Calculations on the (0001) surface plane of MgZn2N2 (space group No. 164) (terminated by Zn over N, from the bulk band edges) with r2SCAN yield an ionization potential (IP) of 3.7 eV. With HSE06, we obtain for the (110) surface of CsSbO2 (space group C2/c) (ending in Cs over O, from the bulk band edges) an electron affinity (EA) of 0.2 eV. With r²SCAN+rVV10, we obtain for the (001) surface plane of AgAl5Se8 (space group No. 111) (terminated by half a layer of Ag over 2 Se, from the bulk band edges) an ionization potential (IP) of 5.3 eV. With HSE06, we obtain for Cl on S's site in NdSF (space group P4/nmm) (remark: further charges may be stable; 4f levels left out) a (+/0) CTL above the VBM of 2.13 eV and a (+/0) CTL below the CBM of 0.02 eV. With r2SCAN, we obtain for the (10-10) surface of ReB2-type WB2 (space group P63/mmc) (ending in WB2 over WB2) an outward displacement of the outermost W atoms relative to the slab centre of -0.22 Å and an outward displacement of the outermost B atoms relative to the slab centre of -0.23 Å. Calculations on the P_Si–P_Si pair in β-Si3N4 with PBE0 (remark: some electrons of P_Si–P_Si(-4) may be the host's own; P_Si–P_Si(-4) may not be converged; P_Si–P_Si(-6) may not be converged; some electrons of P_Si–P_Si(-6) may be the host's own) yield a (4−/6−) CTL above the VBM of 6.03 eV. With HSE06, we obtain for InTeSe (space group No. 14) a calculated band gap of the monolayer of 2.06 eV. With r2SCAN, we obtain for a random alloy of Fe0.254Pt0.746 (space group Fm-3m) an atomic volume of 15 Å^3/atom. Calculations on Ca vacancy migration in CaNi2Fe(PO4)3 (space group No. 74) (ion charge: 2, path: the easiest) with HSE06 on a learned potential's paths yield a migration barrier of 0.90 eV. Calculations on the (10-11) surface plane of Zr2VFe3 (space group No. 166) (terminated by half a layer of Fe over Zr) with r2SCAN yield a workfunction of 3.1 eV. With r²SCAN with HSE06 band edges, we obtain for Al_Zn in ordered Hg0.5Zn0.5S (space group No. 31) a (+/0) CTL above the VBM of 1.48 eV and a (+/0) CTL below the CBM of 0.01 eV. With r²SCAN with HSE06 band edges, we obtain for Si_Ga in Ga5As3S3 (space group No. 25) (2g (0, 0.35, 0.03)) an unpaired electron count at charge +1 of 0.00, an unpaired electron count at charge 0 of 1 and an unpaired electron count at charge -1 of 0.00. Calculations on Zr_Y in spinel Y2MgSe4 with DD-RSH-CAM (remark: further charges may be stable) yield a (+/0) CTL above the VBM of 2.24 eV and a (+/0) CTL below the CBM of 0.42 eV. With HSE06, we obtain for a configurationally random alloy of CuIn0.5Al0.5S2 (space group No. 122) a calculated electronic band gap of 1.9 eV. Calculations on the (001) surface of Cs2MnBr4 (space group Pnma) (ending in Cs over 2 Br, from the bulk band edges) with HSE06 yield an electron affinity (EA) of 1.4 eV. Calculations on Ga vacancy in GaAl3O6 (space group P-1) (in the growth that favours it most) with r²SCAN with HSE06 band edges (remark: further charges may be stable) yield a formation energy (charge -3, Fermi level at VBM) of 13.39 eV. With r2SCAN, we obtain for the (111) surface plane of cubic La2O3 (terminated by 3 O over 3 O and 3 O) an outward displacement of the outermost O atoms relative to the slab centre of -0.16 Å. Calculations on V_Bi in BiSbS3 (space group No. 62) with HSE06 (remark: further charges may be stable) yield a (3+/+) CTL above the VBM of 0.45 eV, a (3+/+) CTL below the CBM of 1.40 eV, a (+/3−) CTL above the VBM of 0.95 eV and a (+/3−) CTL below the CBM of 0.91 eV. Calculations on the (01-12) surface plane of Cs3(B12H12)Cl (space group No. 166) (terminated by half a layer of Cs2H4 over H, from the bulk band edges) with r2SCAN yield an ionization potential (IP) of 5.8 eV. Calculations on the (010) surface plane of Y4Ni6Al23 (space group No. 12) (terminated by Y4Ni6Al23 over Y4Ni6Al23) with r2SCAN yield an isotropic surface stress f (tensile positive) of 2.1 N/m. With r2SCAN, we obtain for the (111) surface plane of Y2Zn3Ge (space group No. 69) (terminated by 2 Zn over 2 Y) a specific surface energy of 1.2 J/m². Calculations on interstitial Li in beta-Mg2P2O7 (space group C2/m) (in the growth that favours it most) with r²SCAN with HSE06 band edges (remark: further charges may be stable) yield a formation energy (charge +1, Fermi level at VBM) of -2.13 eV. With r²SCAN+U+rVV10, we obtain for the (21-30) surface plane of RbNiBr3 (space group No. 194) (terminated by half a layer of Ni over 2 Br, from the bulk band edges) an electron affinity (EA) of 3.8 eV. With r²SCAN+rVV10, we obtain for a configurationally random alloy of Zn0.75Mg0.25Se (space group No. 186) an atomic volume of 23 Å^3/atom.